Calculations on the WSi<sub>2</sub>(110)/w-Al<sub>0.86</sub>B<sub>0.14</sub>N(0001)/WSi<sub>2</sub>(110) heterostructure under short-circuit boundary conditions (8 cation planes thick, ordered alloy with zigzag chains of the rarer cation, tetragonal WSi2 strained to fit the film, single domain, at the interface that the polarization points toward) with r2SCAN+rVV10 (remark: not checked against measurements; an interface reacted) yield an areal density of Al(film)–Si(electrode) contacts of 7.2 per nm², a minimum d(Al–Si) across the interface (film Al, electrode Si) of 2.47 Å, an average Al–Si contact length (Al in the film, Si in the electrode) of 2.65 Å, an areal density of N(film)–W(electrode) contacts of 1.8 per nm², a minimum d(N–W) across the interface (film N, electrode W) of 2.56 Å and an average N–W contact length (N in the film, W in the electrode) of 2.56 Å.